Calculated properties

formula, symmetry, case, theory, remark, result, observed
Al3FeTa2, "Pbcm, no. 57", -, r²SCAN, -, density 9.30 g/cm³; cohesive energy 5.61 eV/atom; states at Fermi level 0.394 per eV per atom, -
B20 PtAl, P213, -, LDA, -, density 13.06 g/cm³; energy above competing phases -90 meV/atom; states at Fermi level 0.15 per eV per atom, density 12.8 g/cm³ (X-ray)
PtSbSi, "Pbca, no. 61", -, HSE06, -, "complexity factor of the holes in HSE06 4.9; hole mass in HSE06, in the lightest direction 0.21 mₑ; hole mass in HSE06, in the heaviest direction 0.33 mₑ; least vertical distance from the holes' band to the next, near its edge, in HSE06 0.21 eV; assured complexity factor of the holes in HSE06 4.4; assured density-of-states mass of the holes in HSE06 0.66 mₑ", -
O40Sn15Zn8Zr, "Cm, no. 8", -, r2SCANh, -, volume 13 Å³ per atom, -
Fe3GaSi2, "P212121, no. 19", -, r²SCAN, -, shear modulus 107 GPa; Young's modulus 266 GPa, -
Ag3BiTe3, "R-3, no. 148", face: (0 0 1), a search for surface states (r2SCAN+rVV10), "a narrow gap among heavy atoms, without spin-orbit coupling", computed part of the gap that surface states fill 0.32 eV; computed reach of filled surface states into the gap 0.00 eV; computed reach of empty surface states into the gap 0.32 eV, -
O3SrZn2, "Immm, no. 71", -, HSE06, -, computed least direct gap 3.63 eV, -
InGa11Si36C36N12, Cm, -, r²SCAN, -, magnetic moment 0.0 μB per atom, -